Simulation summary

## MgAl2O4 (amorphous), one Ne atom, at one cell's bottleneck, in a ring of 5 Al and 5 O atoms, centred 1.16 Å from the nearest atom of the undisturbed glass, closest contact Ne to Al 2.15 Å, at the transition state
r²SCAN+rVV10 results
remark: a learned potential made the glass; bonds of the glass change
Bader charge on Ne: -0.08 e
Δr_max of the host atoms: 1.08 angstrom
energy cost of deforming the glass: 1.41 eV

## amorphous TiSi2O6, one Ne atom, at one cell's bottleneck, in a ring of 1 Ti, 7 Si and 8 O atoms, centred 1.75 Å from the nearest atom of the undisturbed glass, closest contact Ne to O 2.46 Å, at the transition state
r²SCAN+rVV10 results
remark: a learned potential made the glass
Bader charge on Ne: -0.03 e
Δr_max of the host atoms: 1.01 angstrom
energy cost of deforming the glass: 0.15 eV